Calculated properties

Q: What does PBEsol give for WNi [P4/mmm] (-3.6% biaxial strain in the (001) plane, other dimensions held)?
A: The lowest zone-center optical phonon frequency (negative if imaginary) is 200.1 cm⁻¹.

Task: estimate the LDA result for rutile tin dioxide (biaxially strained by +1.6% in the (001) plane).
Answer: lowest zone-center optical phonon frequency (negative if imaginary) 110.3 cm⁻¹

Q: What does PBE give for NiSi2 (nickel disilicide) [Fm-3m]?
A: The lowest zone-center optical phonon frequency (negative if imaginary) is 300.1 cm⁻¹.

Q: What does PET-MAD-S 1.6 (machine-learned potential) give for In2YAlN4 [Cm]?
A: The lowest zone-center optical phonon frequency (negative if imaginary) is 96.73 cm⁻¹.

Q: What does PET-MAD-S 1.6 (machine-learned potential) give for OsSb2 (osmium diantimonide) [Pnnm]?
A: The lowest zone-center optical phonon frequency (negative if imaginary) is 94.58 cm⁻¹.

Task: estimate the PET-MAD-S 1.6 (machine-learned potential) result for Cs2Ag2TiTe4 [P42/mcm].
Answer: lowest zone-center optical phonon frequency (negative if imaginary) 25.30 cm⁻¹

Task: estimate the SevenNet-0 (machine-learned potential) result for Li2VAlO4 [P2/m].
Answer: lowest zone-center optical phonon frequency (negative if imaginary) 152.6 cm⁻¹

Q: What does PET-OMat-S (machine-learned potential) give for HfZr3N4 [P-6m2]?
A: The lowest zone-center optical phonon frequency (negative if imaginary) is 53.08 cm⁻¹.

Task: estimate the r2SCAN result for GaAlP2 [P3m1] (under uniaxial strain of -0.8% in the [0001] direction).
Answer: lowest zone-center optical phonon frequency (negative if imaginary) 97.83 cm⁻¹

Q: What does PET-OMat-S+D3(BJ) (machine-learned potential) give for Al2NP [R3m] ((0001) biaxial strain, ε∥ = +2.4%, ε⊥ = 0)?
A: The lowest zone-center optical phonon frequency (negative if imaginary) is 151.2 cm⁻¹.

Q: What does LDA give for GaAlNP [P3m1]?
A: The lowest zone-center optical phonon frequency (negative if imaginary) is 112.4 cm⁻¹.

Q: What does Tersoff (force field) give for Ge5Si [Imm2] ((001) biaxial strain, ε∥ = +1.5%, ε⊥ = 0)?
A: The lowest zone-center optical phonon frequency (negative if imaginary) is 132.2 cm⁻¹.

Task: estimate the LDA result for Ca2ZrTiO4S2 [I4mm] (keeping the Pb2ZrTiO4S2 lattice).
Answer: lowest zone-center optical phonon frequency (negative if imaginary) 138.1 cm⁻¹ and mean high-frequency relative permittivity 5.470

Q: What does PET-OMat-S (machine-learned potential) give for KPd2As2 [P4/mmm]?
A: The lowest zone-center optical phonon frequency (negative if imaginary) is 92.63 cm⁻¹.

Q: What does MACE-MPA-0 (machine-learned potential) give for PbSrHfSnO6 [Pmmm] (at 9 GPa)?
A: The lowest zone-center optical phonon frequency (negative if imaginary) is -163.7 cm⁻¹.

Q: What does PET-OMat-S (machine-learned potential) give for Na3BiO4 [I-42m]?
A: The lowest zone-center optical phonon frequency (negative if imaginary) is 135.3 cm⁻¹.